Computed values

DFT-r2SCAN predicts that Fe4Ni5Pt (C2/m) has a formation enthalpy of -0.15 eV atom⁻¹.
DFT-r2SCAN gives Ti3NiPt2 (Cmmm) a formation enthalpy of -0.78 eV atom⁻¹.
DFT-r2SCAN predicts that Au2NiAl (P4mm) has a formation enthalpy of -0.28 eV atom⁻¹.
DFT-r2SCAN gives Ba2SnIr3O12 (C2) a formation enthalpy of -1.49 eV atom⁻¹.
r²SCAN+rVV10 gives BaAgTaSe4 (P2_1/m) a formation enthalpy of -1.10 eV atom⁻¹.
DFT-r2SCAN gives HfNiAl (P-62m) a formation enthalpy of -0.67 eV atom⁻¹.
DFT-r2SCAN gives Sr3Ag7In2 (R-3m) a formation enthalpy of -0.24 eV atom⁻¹.
r²SCAN+rVV10 predicts that C30H40N2O2S4 (P-1) has a formation enthalpy of -0.13 eV atom⁻¹.
DFT-r2SCAN gives LaPtCuAl5 (Imm2) a formation enthalpy of -0.69 eV atom⁻¹.
r²SCAN+rVV10 gives C5H4CuO4 (P41212) a formation enthalpy of -0.55 eV atom⁻¹.
DFT-r2SCAN predicts that Cu2SbTe (P-6m2) has a formation enthalpy of 0.04 eV atom⁻¹.
r²SCAN+rVV10 gives C12H8CdN2O5 (P-1) a formation enthalpy of -0.41 eV atom⁻¹.
In experiments on Na5P3O10 (C2/c), the formation enthalpy is -1059.1 kcal/mol (II, 298 K). DFT-r2SCAN gives Na5P3O10 (sodium tripolyphosphate) (C2/c) a formation enthalpy of -2.41 eV atom⁻¹.
DFT-r2SCAN predicts that Li2USe3 (C2/m) has a formation enthalpy of -1.53 eV atom⁻¹.
DFT-r2SCAN gives La3Ni3Ru (C2/m) a formation enthalpy of -0.21 eV atom⁻¹.
DFT-r2SCAN predicts that Ca2ScSbO6 (P2_1/m) has a formation enthalpy of -2.94 eV atom⁻¹.
DFT-r2SCAN gives MnNi2Au (P4/mmm) a formation enthalpy of -0.17 eV atom⁻¹.
r²SCAN+rVV10 predicts that LiBeBr3 (P21/m) has a formation enthalpy of -1.34 eV atom⁻¹.
DFT-r2SCAN gives Sc2RuZnC (P4/mmm) a formation enthalpy of -0.53 eV atom⁻¹.
DFT-r2SCAN gives Pd5ZnIn4 (P4/mmm) a formation enthalpy of -0.56 eV atom⁻¹.
DFT-r2SCAN gives NaAg2GaF6 (P2_1/c) a formation enthalpy of -2.28 eV atom⁻¹.
DFT-r2SCAN gives LaSc2Pd2 (I4/mmm) a formation enthalpy of -0.66 eV atom⁻¹.
DFT-r2SCAN predicts that BaCuAlP2 (Cmme) has a formation enthalpy of -0.79 eV atom⁻¹.
DFT-r2SCAN gives Ti6CBi (R-3m) a formation enthalpy of -0.32 eV atom⁻¹.
r²SCAN+rVV10 predicts that C10H12F6O6 (P2_1/c) has a formation enthalpy of -0.85 eV atom⁻¹.
r²SCAN+rVV10 predicts that C14H20N2O (P-1) has a formation enthalpy of -0.12 eV atom⁻¹.
r²SCAN+rVV10 predicts that La4As2S9 (Pbcn) has a formation enthalpy of -1.78 eV atom⁻¹.
r²SCAN+rVV10 gives Na2CeScSe4 (P2/m) a formation enthalpy of -1.87 eV atom⁻¹.
DFT-r2SCAN predicts that Mg6IrZn5 (P2/m) has a formation enthalpy of -0.17 eV atom⁻¹.
r²SCAN+rVV10 gives La3BiTe6 (Cmc2_1) a formation enthalpy of -1.40 eV atom⁻¹.
r²SCAN+U predicts that CeOF (cerium oxyfluoride) (P4/nmm) has a formation enthalpy of -4.18 eV atom⁻¹.
DFT-r2SCAN predicts that Ba2SrWN4 (Pmn21) has a formation enthalpy of -1.06 eV atom⁻¹.